Calculated properties

TM gives a (010) slab of AgAlTe2 (about 9 Å thick ({110} on the underlying cubic axes)) an electron affinity of 4.07 eV.
HSE gives RbFeMo2O8 (P-3) (remark: not the ground state) a calculated band gap of 3.63 eV.
GAM predicts that silver at the cadmium position in rhombohedral AlCdSbTe (R3m, #160) (1 in 7) (remark: doubtful) has a substitution energy of 0.95 eV.
r2SCAN+D3(BJ) predicts that antimony at the tin position in tetragonal OSn (6.25% Sb) has a density of states within about 0.4 eV of the Fermi level of 0.073 states/eV per atom.
HSE gives a neutral Ga interstitial in Ga3Al2N2P3 (I-4m2) (50-atom cell, from the pure elements) (remark: doubtful: it includes the strain energy of another functional's geometry) a formation energy of 2.61 eV.
GGA-PBEsol predicts that Tl2MnBr2Cl4 (I4/mmm) has a net magnetic moment of 0.33 μB/atom.
r2SCAN+rVV10 predicts that Zn substituting for Cu in LaCuO3 (Imma) (1 in 8) has a substitution energy of -1.16 eV.
r²SCAN predicts that antimony at the tin position in tetragonal Mg2SiSnSr (I4mm, #107) (1 in 5) has a density of states within about 0.4 eV of the Fermi level of 0.306 states/eV per atom.
PET-MAD-S 1.6 (machine-learned potential) gives rhombohedral Ag5Sn (R32, #155) an elastic constant C44 of 25.02 GPa, a highest zone-centre vibration of the computed cell of 156.2 cm⁻¹, a Poisson's ratio (Hill average) of 0.366, a longitudinal speed of sound in a polycrystal of 3.439 km/s, a transverse speed of sound in a polycrystal of 1.579 km/s and an elastic Debye temperature of 201.0 K.
HSE03 gives a neutral missing sulfur atom in trigonal HfS6TaZr (P312, #149) (27-atom cell) a density of states within about 0.4 eV of the Fermi level of 0.352 states/eV per atom.
r²SCAN predicts that rhombohedral AgCrTe2 (R-3m, #166) has a calculated band gap of 0.00 eV.
rVV10 predicts that a neutral missing selenium atom (site 4 of 6) in trigonal HfSe6TaTi (P3m1, #156) (36-atom cell, from the pure elements) has a formation energy of 2.40 eV.
GGA-PBEsol gives the (110) surface plane of orthorhombic FeGe4La2 (Amm2, #38) (7.6 Å film) (remark: doubtful) a mean distance to the nearest neighbour of 2.583 Å, a distance between the film's outermost nuclei of 6.105 Å and a shortest distance between two atoms of 2.280 Å.
GGA-PBEsol predicts that tetragonal Mg3Pd4Ta (P4/mmm, #123) has a lowest optical phonon at the zone centre (negative if imaginary) of 59.78 cm⁻¹.
PET-OMat-S (machine-learned potential) gives WRh2Co (Ama2) (remark: without LO-TO splitting) a highest zone-center phonon frequency of 266 cm-1.
vdW-DF gives cubic CrCs3F6 (Fm-3m, #225) a largest spin moment on one atom of 2.730 μB.
HSE predicts that orthorhombic AlAs4BiGa2In2 (C2221, #20) (remark: doubtful: it includes the strain energy of another functional's geometry) has an energy of mixing from In2Al3As4Bi and In2Ga3As4Bi in the I-4m2 structure of 7.793 meV/atom.
GGA-PBEsol predicts that a neutral Ga vacancy in AgGaSe2O8 (C2/m) (48-atom cell, from the pure elements) has a formation energy of 6.76 eV.
r²SCAN gives a neutral missing nitrogen atom (site 2 of 2) in monoclinic Hf5N6Y (C2/m, #12) (36-atom cell) a mean outward shift of the defect site's first shell of neighbours of 0.033 Å and a largest shift of a host atom of 0.070 Å.
mBEEF predicts that orthorhombic ordered Sr0.5Ca0.5Se0.5S1.5 (Aem2, #39) has a calculated band gap of 1.62 eV.
HSE gives the (100) surface plane of tetragonal HfInIr2 (I4/mmm, #139) (6.4 Å film) a calculated band gap of 0.00 eV.
GGA-PBEsol gives a (110) film of Nb5Pd4As4 (about 7 Å thick, with Au for the outermost Pd) a density of states within about 0.2 eV of the Fermi level of 0.659 states/eV per atom.
r2SCAN+D3(BJ) predicts that monoclinic As2S2Se (P21/c, #14) has a formation energy of -0.19 eV/atom.
GGA-PBEsol predicts that monoclinic Cu2GeMgS3Se (Cm, #8) has a volume of 19.8 Å³/atom.